Crystal & System & Theory & Remark & Local magnetic moment on the Mn solute [μ_B] \\
\hline
Σ3 (112)[1-10] symmetric tilt grain boundary of CsCl-structured RuAl with substitutional Mn on Ru sites & 4.59 solute atoms per nm² & GGA-PBEsol & the solute changed the boundary's structure & 2.95 \\
Mn at the Σ3 (111)[1-10] symmetric tilt grain boundary in bcc Mo & substituting for Mo, 1.45 solute atoms per nm² & r2SCAN meta-GGA & the functionals differ on the solute's moment & 2.14 \\